borosilicate glass with a 4:15 molar ratio of boron to silicon (model composition Si30B8O72), one N2 molecule, at one cell's bottleneck, in a ring of 6 Si, 2 B and 8 O atoms, centred 1.99 Å from the nearest atom of the undisturbed glass, closest contact N to O 2.64 Å by transition-state theory on r²SCAN+rVV10 (remark: not checked against measurements; the glass is a bond-switching model; may hold only below about 10^5 Pa; uncertain by an order of magnitude or more; a real film may be far more permeable) -> log10 of the permeability in mol/(m s Pa) (that cell's, dilute gas, 25 °C) -27.3